DFT results

* VBa<sub>2</sub>N<sub>3</sub> (Cmcm, no. 63), neutral vacant nitrogen site (5-fold site), 36-atom cell, from the pure elements: r2SCAN+rVV10 ΔE<sub>f</sub> 2.77 eV